First-principles data

formula, symmetry, system, method, remark, result
BaK, Pm-3m, -, r²SCAN+D4, -, density of states within about 0.4 eV of the Fermi level 1.415 states/eV per atom
Cd3BaO4, Pm-3m, -, LDA, doubtful, density of states within about 0.4 eV of the Fermi level 0.120 states/eV per atom
Rh3Cu, Pm-3m, -, GGA-PBEsol, doubtful, density of states within about 0.4 eV of the Fermi level 1.479 states/eV per atom
InCdMg6, P-6m2, -, SCAN, -, density of states within about 0.4 eV of the Fermi level 0.362 states/eV per atom; energy of mixing from Mg3Cd and Mg3In in the P63/mmc structure 5.140 meV/atom
TlY, R-3m, -, WC, -, density of states within about 0.4 eV of the Fermi level 0.663 states/eV per atom
PbMg3S4, Pm-3m, -, LDA, -, density of states within about 0.4 eV of the Fermi level 0.041 states/eV per atom
RhAgSc2, P4/mmm, -, GGA-PBEsol, -, density of states within about 0.4 eV of the Fermi level 0.706 states/eV per atom; shear modulus (Hill average) 40.76 GPa; Young's modulus (Hill average) 109.9 GPa; highest zone-centre vibration of the computed cell 264.1 cm⁻¹; energy of mixing from ScRh and ScAg in the Pm-3m structure 53.15 meV/atom; Poisson's ratio (Hill average) 0.348
Mo, Im-3m, -, LDA, -, density of states within about 0.4 eV of the Fermi level 0.631 states/eV per atom
Rh, Fm-3m, -, LDA, -, density of states within about 0.4 eV of the Fermi level 1.394 states/eV per atom
InAl3, Pm-3m, -, GGA-PBEsol, -, density of states within about 0.4 eV of the Fermi level 0.444 states/eV per atom; highest zone-centre vibration of the computed cell 249.7 cm⁻¹; energy of mixing from Al and In in the Fm-3m structure 135.1 meV/atom
BiLaSr, Imm2, -, r²SCAN+rVV10, -, density of states within about 0.4 eV of the Fermi level 0.996 states/eV per atom
GaAlAu, F-43m, -, r²SCAN+D3(BJ), -, density of states within about 0.4 eV of the Fermi level 0.280 states/eV per atom
PdRh3, Pm-3m, -, GGA-PBEsol, -, density of states within about 0.4 eV of the Fermi level 1.659 states/eV per atom; shear modulus (Hill average) 129.0 GPa; Young's modulus (Hill average) 334.2 GPa; highest zone-centre vibration of the computed cell 238.5 cm⁻¹; energy of mixing from Pd and Rh in the Fm-3m structure 95.61 meV/atom; Poisson's ratio (Hill average) 0.295
NbMo, P4/nmm, 4 + 4 superlattice, vdW-DF2, -, density of states within about 0.4 eV of the Fermi level 0.810 states/eV per atom
B1 InN, -, -, GGA-PBEsol, doubtful, density of states within about 0.4 eV of the Fermi level 0.028 states/eV per atom
NbHfC2, P4/mmm, -, GGA-PBEsol, doubtful, density of states within about 0.4 eV of the Fermi level 0.296 states/eV per atom; energy of mixing from HfC and NbC in the Fm-3m structure 2.788 meV/atom